Simulation summary

* TaN(100) (cubic, clean, distorted), surface Ta atom (bonded to 5 N and H, and to C of the adsorbate; 0.7 Å below the adsorbate-free surface's top heavy atom) beside intact adsorbed Pt(MeCp)Me3, at a coverage of 0.65/nm²: r2SCAN ΔSCF on r2SCAN+rVV10 geometries (remark: its lab check passed, but had no case like this; the thin slab distorts; the surface is metastable, as it has a lower form; partly dissociated, with a bond stretched by over 18%; the slab is probably too thin, so it may be 0.4 eV off; its calibration, in a metal, may not carry over) BE(Ta 4f7/2) relative to the Fermi edge with single-line experimental calibration 24.04 eV
* pristine tantalum (110) substrate, surface Ta atom (bonded to 2 H and 10 Ta, and to Si of the adsorbate; 0.1 Å above the adsorbate-free surface's top heavy atom) beside reacted SiH4 (split into SiH (on Ta) and 3 × H (on Ta)), at a coverage of 0.81/nm²: r2SCAN ΔSCF on r2SCAN+rVV10 geometries (remark: its lab check passed, but had no case like this; other products may be lower) BE(Ta 4f7/2) relative to the Fermi edge with single-line experimental calibration 22.35 eV, EB(Ta 4f7/2) − EB(substrate Ta 4f7/2) 0.78 eV, Ta 4f7/2 core-level shift excluding final-state screening, relative to the same line of the substrate 0.88 eV, Ta 4f7/2 final-state shift vs. the substrate line -0.10 eV